PBEsol ΔSCF on r2SCAN+rVV10 geometries gives a C atom (in C9H17N2Zr; bonded to 3 H and N; one of 4 alike) of reacted ZrCp(NMe2)3 (split into C9H17N2Zr (on O) and C2H6N (on Si)) on dehydrated amorphous SiO₂ with strained, exposed Si sites and 1.4 free OH/nm² (θ = 0.69 nm⁻²) (remark: its lab check passed, but had no case like this; one small patch, and a learned potential made the glass; the surface is metastable, as it has a lower form; other products may be lower) an EB(C 1s) (adsorbate-free surface E_vac = 0, calibrated to one experimental line) of 290.76 eV.

RPBE ΔSCF on r2SCAN+rVV10 geometries gives a C atom (in C4H10AlO; bonded to H, O and 2 C) of reacted AlMe2(OiPr) (split into C4H10AlO (on Ru) and CH3 (on Ru)) on uncovered (0001) face of ruthenium (θ = 0.99 nm⁻²) (remark: its lab check passed, but had no case like this; other products may be lower) a C 1s core-level binding energy relative to EF (calibrated against one experimental peak) of 285.92 eV.

r2SCAN ΔSCF on r2SCAN+rVV10 geometries gives a C atom (bonded to H and 2 N) of intact adsorbed imidazole on amorphous HfO₂ with 6.7 OH groups/nm² (θ = 0.84 nm⁻²) (remark: its lab check passed, but had no case like this; one small patch, and a learned potential made the glass) an EB(C 1s) (adsorbate-free surface E_vac = 0, calibrated to one experimental line) of 291.18 eV.

PBEsol ΔSCF on r2SCAN+rVV10 geometries predicts that a C atom (bonded to 2 H and 2 F) of intact adsorbed CH2F2 on amorphous Al₂O₃ with 7.2 OH groups/nm² (θ = 0.90 nm⁻²) (remark: its lab check passed, but had no case like this; one small patch, and a learned potential made the glass; the surface is metastable, as it has a lower form; less sure, as electrons probably drifted into a level that the hole pulls down) has an EB(C 1s) (adsorbate-free surface E_vac = 0, calibrated to one experimental line) of 295.53 eV.

HSE06 ΔSCF on r2SCAN+rVV10 geometries gives a C atom (bonded to 3 H and C) of gaseous trimethoxy(propyl)silane (Si(nPr)(OMe)3) (one molecule in free space) a C 1s ionization potential (IP, relative to vacuum, aligned to one experimental line) of 290.44 eV and a C 1s CLS relative to C coordinated to 4 H in an isolated CH₄ molecule of -0.40 eV.

HSE06 ΔSCF on r2SCAN+rVV10 geometries predicts that a C atom (in C3H9Si; bonded to 3 H and Si; one of 3 alike) of reacted SiMe3Cl (split into C3H9Si (on O) and Cl (on In)) on bare bixbyite In2O3(111) (coverage 0.56 per nm²) (remark: its lab check passed, but had no case like this; other products may be lower) has an EB(C 1s) (adsorbate-free surface E_vac = 0, calibrated to one experimental line) of 288.75 eV.

PBEsol ΔSCF on r2SCAN+rVV10 geometries predicts that a C atom (bonded to O and 2 C, and to Cu of the surface; C-O 1.44 Å, C-C 1.47 to 1.52 Å, C-surface Cu 2.05 Å) of intact adsorbed hexafluoroacetylacetone (enol) on uncovered (111) face of copper (θ = 1.14 nm⁻²) (remark: its lab check passed, but had no case like this) has a C 1s core-level binding energy relative to EF (calibrated against one experimental peak) of 285.48 eV.

r2SCAN ΔSCF on r2SCAN+rVV10 geometries gives a C atom (bonded to H, N and C, and to Si of the surface) of intact adsorbed pyridine on clean (010) face of orthorhombic NiSi (Pnma, shortest axis b) (θ = 0.89 nm⁻²) (remark: its lab check passed, but had no case like this; the thin slab distorts; the surface is metastable, as it has a lower form) a C 1s core-level binding energy relative to EF (calibrated against one experimental peak) of 285.24 eV.

r2SCAN ΔSCF on r2SCAN+rVV10 geometries gives a C atom (in C5H9O2; bonded to H, O and 2 C) of reacted acetylacetone (enol) (turned into C5H9O2 (with H from the slab, on Si)) on H-terminated Si(100)-(2×1) (one H per dimer atom) (θ = 0.85 nm⁻²) (remark: other products may be lower) an EB(C 1s) (adsorbate-free surface E_vac = 0, calibrated to one experimental line) of 290.96 eV.

RPBE ΔSCF on r2SCAN+rVV10 geometries predicts that a C atom (in C2H5S; bonded to 3 H and C) of reacted EtSH (split into C2H5S (on Rh) and H (on Rh)) on uncovered (111) face of rhodium (θ = 1.01 nm⁻²) (remark: its lab check passed, but had no case like this; other products may be lower) has a C 1s core-level binding energy relative to EF (calibrated against one experimental peak) of 284.92 eV.

r2SCAN ΔSCF on r2SCAN+rVV10 geometries predicts that a C atom (bonded to 3 H and C) of intact adsorbed EtOH on amorphous InGaZnO₄ with 6.9 OH groups/nm² (θ = 0.86 nm⁻²) (remark: its lab check passed, but had no case like this; one small patch, and a learned potential made the glass; the surface is metastable, as it has a lower form) has an EB(C 1s) (adsorbate-free surface E_vac = 0, calibrated to one experimental line) of 289.88 eV.

PBEsol ΔSCF on r2SCAN+rVV10 geometries gives a C atom (bonded to 2 H and 2 C; one of 2 alike) of intact adsorbed (benzene)(1,3-cyclohexadiene)ruthenium on bare RuAl(110) (coverage 1.00 per nm²) (remark: its lab check passed, but had no case like this; partly dissociated, with a bond stretched by over 18%; at best metastable, as a reacted form is lower; the hole is probably overscreened in this small cell; a charge-transfer final state, so the main line may lie higher) a C 1s core-level binding energy relative to EF (calibrated against one experimental peak) of 285.51 eV.

PBEsol ΔSCF on r2SCAN+rVV10 geometries gives a C atom (bonded to 3 H and C; one of 2 alike) of gaseous acetone (one molecule in free space) a C 1s ionization potential (IP, relative to vacuum, aligned to one experimental line) of 291.13 eV and a C 1s CLS relative to C coordinated to 4 H in an isolated CH₄ molecule of 0.29 eV.

r2SCAN ΔSCF on r2SCAN+rVV10 geometries predicts that a surface C atom (bonded to H and 3 C; level with the surface's top heavy atom; one of 16 alike) of diamond(111), with one H on each top C atom has a C 1s ionization potential (IP, relative to vacuum, aligned to one experimental line) of 288.34 eV, a C 1s BE shift from the substrate signal of 0.15 eV, an initial-state contribution to the C 1s core-level shift relative to the substrate peak of -0.18 eV and a C 1s final-state shift vs. the substrate line of 0.33 eV.

RPBE ΔSCF on r2SCAN+rVV10 geometries predicts that a C atom (bonded to 2 N and C) of gaseous N,N'-di-tert-butylacetamidine (HtBu-amd) (one molecule in free space) has a C 1s ionization potential (IP, relative to vacuum, aligned to one experimental line) of 291.65 eV and a C 1s CLS relative to C coordinated to 4 H in an isolated CH₄ molecule of 0.81 eV.

PBEsol ΔSCF on r2SCAN+rVV10 geometries predicts that a C atom (in C8H24N4Ta; bonded to 3 H and N; one of 7 alike) of reacted Ta(NMe2)5 (split into C8H24N4Ta (on Si and Ti) and C2H6N (on Ti)) on bare C54-TiSi2(001) (coverage 0.64 per nm²) (remark: its lab check passed, but had no case like this; the thin slab distorts; the surface is metastable, as it has a lower form; other products may be lower) has a C 1s core-level binding energy relative to EF (calibrated against one experimental peak) of 285.51 eV.

r2SCAN ΔSCF on r2SCAN+rVV10 geometries gives a C atom (in C12H15Ru; bonded to 2 H and 2 C; one of 2 alike) of reacted (benzene)(1,3-cyclohexadiene)ruthenium (turned into C12H15Ru (with H from the slab, on Si)) on Si₀.₅Ge₀.₅(100)-(2×1):H with one H per dimer atom (θ = 0.82 nm⁻²) (remark: its lab check passed, but had no case like this; one random arrangement of the alloy; other products may be lower) an EB(C 1s) (adsorbate-free surface E_vac = 0, calibrated to one experimental line) of 289.71 eV.

RPBE ΔSCF on r2SCAN+rVV10 geometries gives a C atom (bonded to 3 H and Pt, and to Mo of the surface) of intact adsorbed Pt(MeCp)Me3 on uncovered (110) face of molybdenum (θ = 0.89 nm⁻²) (remark: its lab check passed, but had no case like this; partly dissociated, with a bond stretched by over 18%) a C 1s core-level binding energy relative to EF (calibrated against one experimental peak) of 283.76 eV.

HSE06 ΔSCF on r2SCAN+rVV10 geometries predicts that a C atom (bonded to 2 O and C) of intact adsorbed acetic acid on hydroxylated monoclinic ZrO2(-111), with 4.5 bridging OH per nm² (coverage 0.75 per nm²) (remark: its lab check passed, but had no case like this; at best metastable, as a reacted form is lower; a bond of the surface opens; less sure, as electrons probably drifted into a level that the hole pulls down) has an EB(C 1s) (adsorbate-free surface E_vac = 0, calibrated to one experimental line) of 294.08 eV.

r2SCAN ΔSCF on r2SCAN+rVV10 geometries predicts that a C atom (in C2H6Al; bonded to 3 H and Al) of reacted AlMe2Cl (split into C2H6Al (on W) and Cl (on W)) on uncovered (110) face of tungsten (θ = 0.88 nm⁻²) (remark: its lab check passed, but had no case like this; other products may be lower) has a C 1s core-level binding energy relative to EF (calibrated against one experimental peak) of 283.20 eV.

RPBE ΔSCF on r2SCAN+rVV10 geometries gives a C atom (in CH3; bonded to 3 H, and to 2 Ir of the surface; one of 2 alike) of reacted SiMe3(NHSiMe3) (split into C4H13NSi2 (on Ir) and 2 × CH3 (on Ir)) on uncovered (111) face of iridium (θ = 0.98 nm⁻²) (remark: its lab check passed, but had no case like this; other products may be lower) a C 1s core-level binding energy relative to EF (calibrated against one experimental peak) of 284.50 eV.

PBEsol ΔSCF on r2SCAN+rVV10 geometries gives a C atom (bonded to 2 H, C and I) of intact adsorbed EtI on pristine TiN(100) (θ = 0.86 nm⁻²) (remark: its lab check passed, but had no case like this) a C 1s core-level binding energy relative to EF (calibrated against one experimental peak) of 285.20 eV.

PBEsol ΔSCF on r2SCAN+rVV10 geometries gives a C atom (in C2H6N; bonded to 3 H and N; one of 2 alike) of the adsorbed product of the step SiMe3(NMe2) → SiMe3* + NMe2* on pristine InP(110) (θ = 0.68 nm⁻²) (remark: its lab check passed, but had no case like this; the product may have lower forms) an EB(C 1s) (adsorbate-free surface E_vac = 0, calibrated to one experimental line) of 289.60 eV.

PBEsol ΔSCF on r2SCAN+rVV10 geometries predicts that a C atom (in C2H3O2; bonded to 3 H and C) of reacted acetic acid (split into C2H3O2 (on Al) and H (on N)) on pristine AlN(101̄0) (θ = 1.08 nm⁻²) (remark: its lab check passed, but had no case like this; other products may be lower) has an EB(C 1s) (adsorbate-free surface E_vac = 0, calibrated to one experimental line) of 290.83 eV.